Simulation summary

Q: What does PET-OMat-S (machine-learned potential) give for a (112̄0)-oriented NbZrCGe surface (space group #164) (6.5-Å-thick slab)?
A: The surface energy σ is 2.05 J m⁻².